- the reaction Si3H8* → SiH3SiH2SiH2* + H* on Ni/Si-terminated NiSi(111) precovered with 8.6 CO per nm², 1.16 nm² cell: optB88-vdW//rev-vdW-DF2 (remark: not checked against measurements; the surface itself rearranges; the layer rearranges into a higher form than its reference, and a lower one may exist) Δ_rE for separately adsorbed species -0.42 eV
- reaction Al(N(CH3)2)(Cp)* → Al(Cp)* + N(CH3)2* on Al/Cu-terminated θ-CuAl2(101): optB88-vdW//rev-vdW-DF2 (remark: this method puts whole depositions too far uphill) Δ_rE for separately adsorbed species 0.13 eV
- hydroxylated monoclinic HfO₂(1̄11) surface bearing 2.3 terminal OH, 2.3 bridging OH and 2.3 H₂O per nm², reaction O-H* + WF6 → O-WF5* + HF (first ligand exchange), simulation cell of area 1.31 nm²: rev-vdW-DF2//r2SCAN+rVV10 (remark: not checked against measurements) overall reaction energy at the most favourable site found (isolated reactants → isolated products) -1.05 eV
- reaction Si₂H₆* → 2 SiH₃* on Si-terminated NbSi₂(101̄2) precovered with 7.8 CH₃O per nm², A = 1.53 nm²: RPBE//rev-vdW-DF2 (remark: not checked against measurements; the surface itself rearranges; an adsorbed state may be short-lived; it may split as it lands; the layer rearranges into a higher form than its reference, and a lower one may exist) Δ_rE for separately adsorbed species 1.47 eV
- loss of one I atom from adsorbed SiClI₃ to the Co/Si-terminated CoSi₂(110) surface, leaving SiClI₂* and I*: optB88-vdW//rev-vdW-DF2 (remark: not checked against measurements) Δ_rE for separately adsorbed species -1.39 eV
- amorphous-phase Nb₂O₅, reaction Nb-O + H2S → Nb-SH + H-O of one molecule with one Nb-O bond, site-averaged over 3 representative bonds: r2SCAN+rVV10 (remark: this method missed its lab check on reaction energies; a learned potential made the glass; the search is unsure in glasses with a metal; many such bonds gave no path; at some sites the attacked bond doesn't fully break) energy change on reaction, starting from the free gas and the gas-free glass (negative when favoured) 0.49 eV
- SiH₂Br₂(ads) → SiH₂Br(ads) + Br(ads) on C54-TiSi₂(131) (Si/Ti termination, a < b < c): r2SCAN+rVV10//rev-vdW-DF2 (remark: not checked against measurements; an adsorbate has partly split) Δ_rE for separately adsorbed species -1.12 eV
- CHC* → C2* + H* on Al/Cu-terminated η2-CuAl(001) (axes b < c < a): RPBE//rev-vdW-DF2 (remark: not checked against measurements) Δ_rE for separately adsorbed species 0.43 eV
- bond-breaking step SiH₄* → SiH₃* + H* on chlorine-precovered ruthenium (0001), 6.9 Cl nm⁻², A = 1.02 nm²: optB88-vdW//rev-vdW-DF2 (remark: not checked against measurements; it may split as it lands) Δ_rE for separately adsorbed species -0.19 eV
- loss of one Cl atom from adsorbed HfH(NH)Cl to the Hf/N-terminated HfN(100) surface, leaving HfH(NH)* and Cl*: rev-vdW-DF2 (remark: this method puts whole depositions too far uphill) Δ_rE for separately adsorbed species 0.56 eV
- reaction Al(Me-amd)(C2H5)2* → Al(Me-amd)(C2H5)* + C2H5* on Al-terminated Ni2Al3(10-11), Me-amd: N,N'-dimethylacetamidinate: RPBE//rev-vdW-DF2 (remark: this method puts whole depositions too far uphill) Δ_rE for separately adsorbed species -0.95 eV
- otherwise clean InP(111)A-2×2, reaction C2H5* → H* + C2H4(g) (β-hydride elimination; the group's β H atom goes to a surface P atom that is bonded to its site) at two bonded surface atoms (In-C2H5 and bare P), 1.80 nm² cell: RPBE//r2SCAN+rVV10 (remark: not checked against measurements) E_rxn to fully separated products 0.57 eV, E_rxn, adsorbed final state, no desorption 0.86 eV, E_des of the gaseous product -0.29 eV
- reaction of surface-bound Si₃H₈ with one fluorine adatom to yield SiH₃SiH₂SiH₂ and HF, both adsorbed, on the Si-terminated (210) face of HfSi (b axis shortest, a axis longest): r2SCAN+rVV10//rev-vdW-DF2 (remark: not checked against measurements; an adsorbate has partly split) Δ_rE for separately adsorbed species 1.08 eV
- CH₃CH₂I* → CH₃CHI* + H* on Ir(111) at a MeCp precoverage of 1.9 nm⁻², A = 1.61 nm²: optB88-vdW//rev-vdW-DF2 (remark: not checked against measurements) Δ_rE for separately adsorbed species -0.08 eV
- reaction MoCp(CO)(NO)* → Mo(CO)(NO)* + (Cp)* on Mo(111): rev-vdW-DF2 (remark: this method puts whole depositions too far uphill) Δ_rE for separately adsorbed species -0.04 eV
- *Mo(NH₂)(PF₃)₄ → *Mo(PF₃)₄ + *NH₂ on β-Mo₂N(001) (Mo/N-terminated): optB88-vdW//rev-vdW-DF2 (remark: this method puts whole depositions too far uphill) Δ_rE for separately adsorbed species -0.10 eV